Simulation summary

* sinoite (disilicon dinitride oxide), phosphorus at the silicon position (PSi), charge -2, spin 1/2, about C1 symmetry, nucleus: O with 1 Si at 1.62 Å and 1 P at 1.63 Å, 1.63 Å from the atom with the most spin: DD-PBE0 on HSE06 geometries (remark: this charge is never the stable one) isotropic ¹⁷O hyperfine coupling a -7.16 MHz, axial ¹⁷O hyperfine coupling b (A∥ = a + 2b) -9.92 MHz, quadrupole coupling eQVzz/h of ¹⁷O -5.40 MHz, net spin on the atom (in its Voronoi cell) 0.061 electrons
* alpha-quartz silicon dioxide, carbon–gallium complex (CO–GaSi), charge -1, spin 1, about C1 symmetry, nucleus: O with 2 Si at 1.61 to 1.62 Å, 2.81 Å from the atom with the most spin: PBEsol on HSE06 geometries isotropic ¹⁷O hyperfine coupling a -9.05 MHz, axial ¹⁷O hyperfine coupling b (A∥ = a + 2b) -2.82 MHz, quadrupole coupling eQVzz/h of ¹⁷O -4.95 MHz, net spin on the atom (in its Voronoi cell) 0.041 electrons
* monoclinic hafnium dioxide [P2_1/c], iron at the hafnium position (FeHf), charge 0, spin 2, about C1 symmetry, nucleus: O with 1 Fe at 1.82 Å and 2 Hf at 2.13 to 2.17 Å, 1.82 Å from the atom with the most spin: PBEsol on HSE06 geometries (remark: the ground state is unsure) isotropic ¹⁷O hyperfine coupling a -4.21 MHz, axial ¹⁷O hyperfine coupling b (A∥ = a + 2b) 3.72 MHz, quadrupole coupling eQVzz/h of ¹⁷O -4.54 MHz, net spin on the atom (in its Voronoi cell) 0.152 electrons
* InGaZnO4 [P2/m], Li on Zn's site, Ga and Zn ordered in rows, charge 0, spin 1/2, about C1 symmetry, nucleus: O with 2 Ga at 1.86 to 2.12 Å and 2 Zn at 2.03 to 2.04 Å, 2.64 Å from the atom with the most spin: PBEsol on HSE06 geometries isotropic ¹⁷O hyperfine coupling a -0.02 MHz, axial ¹⁷O hyperfine coupling b (A∥ = a + 2b) -10.8 MHz, quadrupole coupling eQVzz/h of ¹⁷O -2.52 MHz, net spin on the atom (in its Voronoi cell) 0.063 electrons
* α-Al2O3 [R-3c], C on Al's site next to a vacancy of O, charge 0, spin 1/2, about C1 symmetry, nucleus: O with 4 Al at 1.80 to 2.03 Å, 2.41 Å from the atom with the most spin: HSE06 (remark: this charge is never the stable one) isotropic ¹⁷O hyperfine coupling a -16.3 MHz, axial ¹⁷O hyperfine coupling b (A∥ = a + 2b) -6.43 MHz, quadrupole coupling eQVzz/h of ¹⁷O 2.72 MHz, field-gradient asymmetry η 0.56, net spin on the atom (in its Voronoi cell) 0.039 electrons, net s spin on the atom (in its PAW sphere) 0.002 electrons